{"formula": "Mn3CoMgO8", "sg": "R-3m, rhombohedral", "xc": "HSE06", "theoretical energy band gap [eV]": 2.60}
{"formula": "SnPbPt2Li4", "sg": "P-4m2, tetragonal", "xc": "HSE06", "theoretical energy band gap [eV]": 0.00}
{"formula": "PaLi2K2Te4", "sg": "C2/m, monoclinic", "xc": "HSE06", "theoretical energy band gap [eV]": 2.12}
{"formula": "KCs3As2O5", "sg": "Cm, monoclinic", "xc": "HSE06", "theoretical energy band gap [eV]": 3.78}
{"formula": "VPdRbS4", "sg": "I4/mcm, tetragonal", "xc": "r2SCAN+rVV10", "theoretical energy band gap [eV]": 1.38}
{"formula": "Sr4As2Se", "sg": "Fd-3m, cubic", "xc": "HSE06", "theoretical energy band gap [eV]": 1.58}
{"formula": "LaAg6Si2", "sg": "P4/mmm", "xc": "r²SCAN", "theoretical energy band gap [eV]": 0.00}
{"formula": "(C6H10O4N2)Cl2", "sg": "P-1, triclinic", "xc": "HSE06", "theoretical energy band gap [eV]": 4.31}
{"formula": "TcNa5O4F2", "sg": "Amm2, orthorhombic", "xc": "HSE06", "theoretical energy band gap [eV]": 2.92}
{"formula": "ScLuS2Cl2", "sg": "Pmm2, orthorhombic", "xc": "HSE06", "theoretical energy band gap [eV]": 3.20}
{"formula": "Rh2Fe3", "sg": "C2/m, monoclinic", "xc": "HSE06", "theoretical energy band gap [eV]": 0.00}
{"formula": "PbZnP14", "sg": "Pnma, orthorhombic", "xc": "HSE06", "theoretical energy band gap [eV]": 1.92}
{"formula": "ZnTa4Te4Se4", "sg": "F-43m", "xc": "HSE06", "theoretical energy band gap [eV]": 0.79}
{"formula": "Rb2AgU3S8", "sg": "Cm", "xc": "HSE06", "theoretical energy band gap [eV]": 1.11}
{"formula": "HgBa2S3", "sg": "Pnma, orthorhombic", "xc": "HSE06", "theoretical energy band gap [eV]": 2.37}
{"formula": "PtFeO4", "sg": "I41md, tetragonal", "xc": "HSE06", "theoretical energy band gap [eV]": 0.00}
{"formula": "NbWO4", "sg": "Cmmm", "xc": "HSE06", "theoretical energy band gap [eV]": 0.00}
{"formula": "K2RaIrO4", "sg": "I-4m2", "xc": "r²SCAN", "theoretical energy band gap [eV]": 0.98}
{"formula": "Li2ThP2", "sg": "P-3m1", "xc": "HSE06", "theoretical energy band gap [eV]": 1.72}
{"formula": "Dy2ZnS2O14Te2", "sg": "P-1, triclinic", "xc": "HSE06", "remark": "4f levels left out", "theoretical energy band gap [eV]": 5.83}
{"formula": "Co2TlSbCl8", "sg": "C2/m, monoclinic", "xc": "HSE06", "theoretical energy band gap [eV]": 3.61}
{"formula": "MoOSeCl7", "sg": "P-1, triclinic", "xc": "HSE06", "theoretical energy band gap [eV]": 2.66}
{"formula": "Sr2EuFeO5", "sg": "Fmmm", "xc": "HSE06", "theoretical energy band gap [eV]": 2.20}
{"formula": "K3O3N", "sg": "I4cm, tetragonal", "xc": "HSE06", "theoretical energy band gap [eV]": 1.31}